1. α-cristobalite SiO2(101) surface with 4.9 single silanol groups per nm², C atom (in a molecule with no bond to the surface; bonded to 3 H and O; one of 3 alike) of intact adsorbed Si(nPr)(OMe)3, coverage = 0.61/nm2: r2SCAN+rVV10 bond length C-H 1.09 Å, bond length C-O 1.44 Å, height above the adsorbate-free surface's top heavy atom 1.1 Å
2. OH-terminated m-HfO2(001) (7.6 bridging OH nm⁻²), C atom (bonded to H and 2 C; one of 3 alike) of intact adsorbed pyridine, coverage = 0.95/nm2: r2SCAN+rVV10 bond length C-H 1.08 Å, shortest bond length C-C 1.38 Å, longest bond length C-C 1.39 Å, height above the adsorbate-free surface's top heavy atom 3.1 Å